{"formula": "Ba2TiTaO6", "sg": "Cmmm, #65", "case": "N incorporated on the O sublattice (next to 2 Ti), on 1 of 18 sublattice sites", "xc": "DFT-PBE", "density of states within about 0.4 eV of the Fermi energy [states/eV per atom]": 0.181}
{"formula": "wollastonite-1A (calcium metasilicate)", "xc": "r2SCAN+rVV10", "remark": "doubtful: it includes the strain energy of another functional's geometry", "formation energy from the elements [eV/atom]": -3.3, "experiment": "formation enthalpy -390.9 kcal/mol (β-wollastonite)"}
{"formula": "wurtzite InAs", "sg": "P63mc", "xc": "DFT-PBEsol", "unit cell dimension a [Å]": 4.295, "cell parameter along the c axis [Å]": 7.058, "mass per unit volume [g/cm^3]": 5.589, "⟨d_NN⟩ [Å]": 2.634, "closest atom–atom distance [Å]": 2.634, "experiment": "a = 4.274 Å (wurtzite); InAs (F-43m): density 5.66 g/cm³ (300 K)"}
{"formula": "Mg2Cu3Ag", "sg": "R-3m, #166", "xc": "EAM (force field)", "V/N [A^3/atom]": 16}
{"formula": "(0001)-oriented A-type yttrium(III) oxide surface", "case": "11.8 Å thick", "xc": "HSE06@PBE", "computed lowest direct band-gap energy E_dir [eV]": 5.789, "experiment": "bulk Y2O3 (Ia-3): band gap 5.6 eV (approximate)"}
{"formula": "(001)-oriented germanium antimonide surface", "sg": "Fm-3m, #225", "case": "5.7 Å thick", "xc": "DFT (LDA)", "WF [eV]": 4.8}
{"formula": "4H-tin(IV) sulfide", "sg": "P63mc, #186", "case": "freestanding sheet, 2 ML", "xc": "PBE+D3(BJ)", "ionisation energy [eV]": 6.7, "experiment": "SnS2 (P-3m1): ionisation energy 6.44 eV (single crystal, 300 K, slight surface contamination, possible band bending, XPS)"}
{"formula": "InGa2Al2Sb5", "sg": "Imm2", "case": "(100) surface, 4.5 Å film", "xc": "PBE+D3", "computed lowest direct band-gap energy E_dir [eV]": 1.320}
{"formula": "Ta5NbO9Se3", "sg": "P31m, #157", "xc": "PBE+D3(BJ)", "formation energy from the elements [eV/atom]": -1.8}
{"formula": "Zr2Sn2S4Te3Se", "case": "freestanding sheet", "xc": "revPBE", "remark": "doubtful", "WF [eV]": 5.1}
{"formula": "ZrTa2C3", "sg": "P-3m1", "case": "(10-10) surface, 8.3 Å film", "xc": "DFT-PBEsol", "density of states within about 0.2 eV of the Fermi energy [states/eV per atom]": 0.341}
{"formula": "SnSi2Ge3", "sg": "Imm2", "case": "(010) surface, 12.1 Å film, hydrogen-capped", "xc": "AM05", "computed E_g [eV]": 0.7}